rev-vdW-DF2 run on the reaction Al(CH3CH(CH2)CH3)Cl* → AlCl* + CH3CH(CH2)CH3* on Al/Cu-terminated η2-CuAl(001) (axes b < c < a) (remark: the saddle has no imaginary mode on a rigid slab) finished: Al-C distance in the transition state (breaking bond) = 3.33 Å, net Bader charge on the adsorbate in the transition state = -0.95 e, zero-point correction to the forward barrier = -0.04 eV